Simulation summary

Compound & Space group & Method & Formation energy from the elements [eV atom⁻¹] \\
\hline
In₂SiSTe₂ & P3m1 & optPBE-vdW & -0.17 \\